compound, method, remark, result
Σ41 (910)[001] symmetric tilt grain boundary in bcc Ta, DFT-r2SCAN, this method missed its lab check; a lower structure may exist, EGB 1.036 J/m²; interface excess volume per area 0.14 Å
Σ3(331)/(5 5 11)[1-10] asymmetric tilt GB in diamond cubic Si, DFT-r2SCAN, not checked against measurements, EGB 0.416 J/m²; grain-boundary free volume per unit area 0.04 Å